Computed values

Compound  Case  Theory  Remark  Result
single Cl-for-O substitution in an amorphous InGaZnO₄ model obtained by cooling at 3 K ps⁻¹  threefold O site in the pristine host with Zn at 1.99 Å and In at 2.03 and 2.05 Å, EF = EC, ½Cl₂ and ½O₂ as references  DD-PBE0  a learned potential made the glass; not checked against measurements; one site in one model; includes a lasting rearrangement of the glass  E_form, charge state -1 2.34 eV
clean Mo(110) surface versus an a-TiO₂ surface with 4.1 OH groups per nm²  initial uptake of MoCl5 after the inhibitor 3-hexyne (100 Pa; a full layer wherever it stays), gas-phase precursor at a pressure of 10 Pa  transition-state theory on rev-vdW-DF2//r2SCAN+rVV10 (no better than guessing on published processes)  this method missed its lab check on sticking probabilities; first steps on ideal surfaces, not a film's selectivity; one patch of a glass that a learned potential made; the limits are for a further step that takes 1 s or no time; this approach missed its lab check on selectivity; uptake on Mo(110) is rough; uptake on TiO2 is rough  lower limit of log10 r_uptake(Mo(110)) − log10 r_uptake(TiO₂) at 250 °C -2.7; lower limit of log10 r_uptake(Mo(110)) − log10 r_uptake(TiO₂) at 400 °C -6.3; lower limit of log10 r_uptake(Mo(110)) − log10 r_uptake(TiO₂) at 550 °C -8.3; upper bound on log10 of the uptake-rate ratio, Mo(110) to TiO₂, at 250 °C 0.1; upper bound on log10 of the uptake-rate ratio, Mo(110) to TiO₂, at 400 °C 0.4; upper bound on log10 of the uptake-rate ratio, Mo(110) to TiO₂, at 550 °C 0.5
Cl-terminated Si₀.₇₅Ge₀.₂₅(001)-(2×1), pseudomorphically strained to Si (−1.0%)  reaction H2(g) + Cl* → H* + HCl(g) (exchange with a surface group; the two bonds swap partners) at a surface Si atom, in-plane supercell area 2.36 nm²  r2SCAN+rVV10  not checked against measurements; one random arrangement of the alloy  forward reaction barrier from the adsorbed state 1.98 eV; relative energy of the transition state (zero = separated reactants) 1.95 eV; ΔE‡_rev (adsorbed products) 1.36 eV
substitutional Ta impurity at a lattice site 4.6 Å beneath the (10-10) surface of Ru  -  BEEF-vdW on rescaled rev-vdW-DF2 geometries  the same calculation in rev-vdW-DF2 missed its lab check on pure metals  E_f(Ta_Ru) with respect to solid Ta and Ru -0.79 eV
EI fragmentation CO + e⁻ → O⁺ + C + 2e⁻ in the gas phase  -  r2SCAN-D4//ωB97X-D3(BJ)  not checked against measurements  thermochemical reaction threshold ΔE(0 K) 24.61 eV
tetragonal (P42/nmc) HfO2 with Sc on 6.25% of the cation sites and compensating vacancies on 1.56% of the O sites  clamped to the polar phase's (111) plane at +1% biaxial strain, in its own lowest orientation, one quasi-random Hf30Sc2O63 cell  r2SCAN  the same calculation in r2SCAN+rVV10 missed its lab check; the tetragonal cell is distorted, and is tetragonal only on average  average low-frequency dielectric constant at constant strain 30.3; static permittivity normal to the film at fixed strain, with its fourfold axis at about 55° to the film's normal 32.0; ε_min^S (static, smallest principal value) 20.1; intermediate principal static dielectric constant at constant strain 34.0; largest principal static εr at constant strain 36.9
Ge(001)–HfO₂ interface  O atom (bonded to 1 Ge at 1.73 Å and 1 Hf at 2.14 Å with an angle of 135°; 1.2 Å into the amorphous HfO2 from the interface) in a stack  PBEsol ΔSCF on HSE06 geometries  atoms' shifts narrowly missed their lab check; one small model of the interface  O 1s binding energy shift relative to the average inside the amorphous HfO₂ -0.15 eV; initial-state O 1s CLS (vs. a-HfO₂ interior average) 0.32 eV; O 1s final-state shift vs. the mean BE inside the a-HfO₂ layer -0.47 eV
CF₂ on hydroxylated monoclinic HfO₂(001) with 7.6 bridging OH per nm²  not dissociated, surface concentration 0.95E14 cm-2  HSE06-D3//r2SCAN+rVV10  not checked against measurements; at best metastable, as a reacted form is lower in r2SCAN+rVV10  electronic adsorption energy ΔE_ads, exothermic negative -1.50 eV
a-SiO₂ slab with 4.1 surface OH per nm²  reaction O-H* + Hf(NMe2)4 → O-Hf(NMe2)3* + HNMe2 (Hf(NMe2)4 = tetrakis(dimethylamido)hafnium) at a full inhibitor layer of butanoic acid (bound by nPrCOOH + OH* → C4H7O2* + H2O; 3.4 per nm²), less one molecule per cell,, 1.45 nm² surface unit cell, gas-phase pressure of 10 Pa  transition-state theory on ωB97M-V//r2SCAN+rVV10  not checked against measurements; from a constrained structure, not a true saddle; one patch of a glass that a learned potential made; the slab has a lower form; the true top may be higher; with estimated vibrations  log10 of the forward rate constant from the adsorbed state (s⁻¹) at 250 °C 11.9
gaseous TaCl  name: tantalum monochloride  ωB97M-V//ωB97X-D3(BJ)  -  Ta 5d character of the excess-electron orbital in the relaxed anion 91 %; Cl 3p character of the excess-electron orbital in the relaxed anion 4 %; residual weight of the relaxed anion's extra-electron orbital after projecting out the occupied free-atom shells 5 %; root-mean-square radius of the excess electron's orbital at the optimized anion geometry 1.5 angstrom
the Σ27 (552)[1-10] symmetric tilt grain boundary in fcc Cu  -  RPBE  the same calculation in r2SCAN missed its lab check  grain boundary formation energy 0.748 J m-2
SiHCl2 adsorbed on Ir(111)  -  RPBE//rev-vdW-DF2  the same calculation in rev-vdW-DF2 missed its lab check  ΔEf (vs. HCl(g), SiH₄(g), H₂(g)) -2.21 eV
self-trapped holes (a peroxide at charge +2) in amorphous In-Ga oxide (In:Ga = 2:1)  Fermi level at the conduction band minimum, against the perfect film  DD-PBE0  a learned potential made the glass; not checked against measurements, and a related check on crystals missed  standard deviation over sites at the top of the valence band of the formation energy (charge +2) 0.24 eV
breaking of the silicon-silicon bond in Si(SiH₃)₂(OH)-SiH₃ (a molecular model of silicon) by liquid water  pure water, 4 explicit water molecules added, via the associative pathway  ωB97M-V/SMD//B3LYP-D4  this method missed its lab check  complexation free energy at 25 °C (reactant complex minus separated reactants) 18.2 kJ mol⁻¹; G(TS1) − ΣG(isolated reactants) at 25 °C (Si–O bond formation and 2 H transfers) 97.7 kJ mol⁻¹; free energy of intermediate 1 (adduct) at 25 °C with respect to the separated reactants 94.9 kJ mol⁻¹; relative Gibbs energy of the adduct INT2 (25 °C, separated reactants as zero) 99.4 kJ mol⁻¹; Gibbs energy of the third transition state relative to the separated reactants (Si-Si breaks and H transfer, 25 °C) 102.1 kJ/mol; ΔG(isolated reactants → IM3) at 25 °C (bond broken and new group on the center in IM3) 93.6 kJ mol⁻¹
interstitial hydrogen in amorphous gallium zinc oxide (Ga:Zn = 1:5)  sample #1, 150 atoms  HISS + transition-state theory with r2SCAN prefactors  a learned potential made the glass; the activation energy is too high, to judge by measurements; the highest saddle's energy is only estimated  Arrhenius activation energy of the defect diffusivity (q = +1, 100–400 °C) 1.43 eV; log10 of the diffusion pre-exponential factor D0 in cm²/s, charge state +1, 100 to 400 °C -1.0
cyclic adsorbate cyclo[CH₂CH₂CHCHCH] on a Rh(111) slab  -  optB88-vdW//rev-vdW-DF2  the same calculation in rev-vdW-DF2 missed its lab check  formation energy relative to CH₄(g) and H₂(g) 3.66 eV